First-principles data

According to DFT (LDA), AgNaIn2S4 (I-42m) has a calculated smallest valence-to-conduction band gap at the same k-point of 0.763 eV.
At the PET-OMat-S (machine-learned potential) level, L12 TiCo3 (+0.75% uniaxial strain along [111]) shows an E_strained − E_unstrained of 0.628 meV/atom and a uniaxial tensile stress (negative in compression) of 2.343 GPa.
According to WC, cubic Zr2Mn6B (Fm-3m, cubic) (spins 120° order) has a maximum site-projected spin moment of 1.183 Bohr magnetons.
At the hybrid DFT (HSE06) level, tetragonal K2LiScBr6 (I4/m, tetragonal) (+1.5% biaxial strain in the (001) plane) shows an a of 7.511 angstrom, a lattice parameter c of 10.85 angstrom, a theoretical density of 3.308 g/cc, an average distance from each atom to its closest neighbor of 2.819 angstrom, a shortest Br nearest-neighbour distance of 2.651 angstrom and a distance from Br to its farthest first-shell neighbor of 2.778 angstrom.